Calculations on Nb3 Sn2 Ta3(10-11) in R32 with r²SCAN yield a specific surface energy of 2.09 J/m2.
With r²SCAN, we obtain for the (2-1-11) surface of PbBAsO5 in P31 a specific surface energy of 0.57 J/m2.
With PBEsol, we obtain for the (001) surface of Y2Ni2Sn in Immm (no spin) a specific surface energy of 1.31 J/m2.
With r²SCAN+rVV10, we obtain for Pb1 Pr2 S4(112) in I-42d a specific surface energy of 0.78 J/m2.
Calculations on the (100) surface of tetragonal SrTiO3 in I4/mcm with r²SCAN+U yield a specific surface energy of 1.20 J/m2.
Calculations on cubic niobium-tin(111) with r²SCAN yield a specific surface energy of 2.06 J/m2.
Calculations on Pb1 Si3(101) in P-4m2 with r²SCAN yield a specific surface energy of 0.66 J/m2.
Calculations on strontium bismuth niobate(311) in Cmc2_1 with r²SCAN+rVV10 yield a specific surface energy of 1.10 J/m2.